Computed values

r²SCAN gives monoclinic PdLiCs$_2$F$_6$ [C2/m] a Pd local moment of 0.59 μ_B.

r²SCAN predicts that TiTa4W5 [P4/mmm] has a Re(ε) at 633 nm of -2.3 and an imaginary relative permittivity (2nk) at 633 nm of 14.

r²SCAN gives orthorhombic OsTm$_3$ [Pnma] (remark: metallic, and in good metals electrons carry most of the heat) a κ$_{el}$ at 300 K from the Wiedemann–Franz relation of 6.9 W/m-K, a B/G of 2.13, a longitudinal sound velocity of 3.25 km/s, a shear wave velocity of 1.75 km/s, a Debye sound velocity v$_D$ of 1.95 km/s, a θ$_{Debye}$ of 199 K and a κ$_{min}$ of 0.44 W/m-K.

r²SCAN predicts that CaNiRhGa2 [I-4m2] has an absolute value of eQV_zz/h at the gallium nucleus of 11.5 MHz and a highest pure quadrupole resonance frequency of gallium of 5.76 MHz.

r²SCAN gives tetragonal SnNi$_6$Hf [P4/mmm] a shear modulus μ of 94.1 GPa, a modulus of elasticity in tension of 243 GPa, a Poisson coefficient of 0.29, a calculated density of 10.7 g/cm3, a K of 192 GPa and a universal anisotropy factor A$_U$ of 0.39.

r²SCAN gives monoclinic PtTiSi [P2$_1$/m] a bare plasma frequency ω$_{pl}$ of 1.66 eV, an RMS Fermi velocity of 2.02 ×10⁵ m/s, a bulk resistivity × electron mean free path of 39.8 ×10⁻¹⁶ Ω m², a lowest Drude plasma frequency of 1.12 eV, a largest principal plasma frequency of 2.30 eV and a resistivity scaling figure of merit ρλ for the best axis of 23.2 ×10⁻¹⁶ Ω m².

r²SCAN+rVV10 shifted to the HSE06 gap gives monoclinic AgLaBaS$_3$ [C2/m] a theoretical energy difference ΔE (absorption onset minus band gap) of 0.47 eV, a photon energy at which the direct absorption coefficient reaches 10 μm⁻¹ of 3.45 eV, a direct absorption coefficient at 589 nm of 0.017 per μm and an ideal PCE at 0.5 μm absorber thickness (direct transitions only) of 12.8 %.

r²SCAN predicts that hexagonal Al$_6$Sc$_2$Y [P6/mmm] has a ρ × λ (worst axis) of 23.6 ×10⁻¹⁶ Ω m².